Calculated properties

## Co6Fe3S8 in R-3m
DFT (PBE) results
magnetic moment: 0.00 μB/atom

## Ni2In-type Zr2Al
DFT (r2SCAN) results
magnetic moment: 0.00 μB/atom

## UO2Cl in Cmcm
r2SCAN+rVV10 results
magnetic moment: 0.00 μB/atom

## EuHfO3 in Imma
DFT (r2SCAN) results
remark: the magnetic order is undecided
magnetic moment: 1.40 μB/atom

## Sb in Im-3m
DFT (PBE) results
magnetic moment: 0.00 μB/atom

## Li5TlS4 in P-4m2
DFT (r2SCAN) results
magnetic moment: 0.00 μB/atom

## CdTeO3 in Aem2
r2SCAN+rVV10 results
magnetic moment: 0.00 μB/atom

## Na3ScBr6 in P-31c
DFT (r2SCAN) results
magnetic moment: 0.00 μB/atom

## Sr2MnSF4 in P6_3/mmc
r2SCAN+U results
magnetic moment: 0.00 μB/atom

## GaSi6P in I-4
r2SCAN+rVV10 results
magnetic moment: 0.00 μB/atom

## AgI in Pnma
DFT (r2SCAN) results
magnetic moment: 0.00 μB/atom

## B2 NiAl
DFT (r2SCAN) results
magnetic moment: 0.00 μB/atom

## CaPbCdCl6 in P-6
r2SCAN+rVV10 results
magnetic moment: 0.00 μB/atom

## LiNbOsSi in F-43m
DFT (PBE) results
magnetic moment: 0.00 μB/atom

## Cs2MnCrS4 in C2
DFT (r2SCAN) results
magnetic moment: 0.88 μB/atom

## Ag3AuTe2 in P2_1
r2SCAN+rVV10 results
magnetic moment: 0.00 μB/atom

## Mn4F11 in P1
r2SCAN+U results
magnetic moment: 1.13 μB/atom

## Ba2Ca2P2Te in R-3m
r2SCAN+rVV10 results
magnetic moment: 0.00 μB/atom

## cubic AlP
HSEsol results
magnetic moment: 0.00 μB/atom

## Li2Cu2O3 in Immm
hybrid DFT (HSE06) results
magnetic moment: 0.00 μB/atom

## Ag(BF4)F in P4/n
DFT (PBE) results
magnetic moment: 0.00 μB/atom

## Li2BeSiS4 in I-4
DFT (r2SCAN) results
magnetic moment: 0.00 μB/atom

## Tl4TiTe4 in P2_1/c
r2SCAN+rVV10 results
magnetic moment: 0.00 μB/atom

## Li8Al in I4/mmm
DFT (PBE) results
magnetic moment: 0.00 μB/atom

## ordered Na0.5Li0.5Si in C2/c
DFT (LDA) results
magnetic moment: 0.00 μB/atom

## SrB3C3 clathrate
DFT (r2SCAN) results
magnetic moment: 0.00 μB/atom

## La3Co2N4 in I4/mmm
DFT (r2SCAN) results
magnetic moment: 0.00 μB/atom

## Li4Mo5O10 in P-1
r2SCAN+U results
remark: the magnetic order is undecided
magnetic moment: 0.11 μB/atom

## KPt2ScTe6 in P-31m
r2SCAN+rVV10 results
magnetic moment: 0.00 μB/atom

## Li5O2(O2) in C2/m
r2SCAN+rVV10 results
remark: the magnetic order is undecided
magnetic moment: 0.11 μB/atom

## RbFe(CO3)2 in P-421m
DFT (r2SCAN) results
magnetic moment: 0.00 μB/atom

## KTl3(CO3)Cl2 in Pm
r2SCAN+rVV10 results
magnetic moment: 0.00 μB/atom